Calculated properties

hybrid DFT (HSE06) predicts that Zr₂TaIn (P4/mmm) has a density of states N(E) averaged over approximately E_F ± 0.2 eV of 0.704 states/eV per atom, a mean magnitude of the group velocity on the Fermi surface of 4.311 10⁵ m/s, a shear modulus (VRH average) of 43.47 GPa, a VRH Young's modulus of 115.9 GPa, a C11 of 146.8 GPa and a C12 of 123.7 GPa.
hybrid DFT (HSE06) gives Fe5Ge (C2/m) a density of states N(E) averaged over approximately E_F ± 0.4 eV of 0.248 states/eV per atom, a spin polarization around the Fermi energy of -6.90 % and a highest spin magnetic moment among all atomic sites of 3.069 μB.
PET-OMat-S (machine-learned potential) gives Sc₂AlHg (Fm3̄m) a volume of 20.9 Å³/atom.
DFT (LDA) predicts that Pd₆AgAu₃Sb₂ (Cm) has a volume of 16.0 Å³/atom.
HISS predicts that TaTi₃C₄ (Cmmm) has a computed VBM–CBM gap of 0.00 eV.
DFT (PBEsol) gives Pt₅PdGe₂Si (Amm2) a B_0 of 218 GPa.
r2SCAN+rVV10 gives YRuSi (P4/nmm) (on the lattice of YNiSi) a density of states N(E) averaged over approximately E_F ± 0.2 eV of 0.664 states/eV per atom.
DD-RSH-CAM predicts that KSc₂NbO₆ (R3) (cell parameters taken from KLu₂NbO₆) has a computed VBM–CBM gap of 6.48 eV.
DFT (LDA) gives alpha-quartz GeO2 (P3121) (+1.5% biaxial strain in the (0001) plane) a strain energy of 1.387 meV/atom and a mean in-plane stress σ_∥ (positive = tensile) of 1.137 GPa.
LDA+SOC gives AuSn2 (R-3m) a formation energy per atom of -0.17 eV atom⁻¹. In the lab, AuSn2 (ε, orthorhombic, Pbca) shows a formation enthalpy of -42.5 kJ/mol.
PET-OMAD-S (machine-learned potential) gives Si₂GeSn (Pmm2) (remark: without LO-TO splitting) a highest optical phonon frequency at Γ of 450 1/cm.
DFT (PBEsol) predicts that Pd₃Te₂ (R32) has a volume of 20.8 Å³/atom.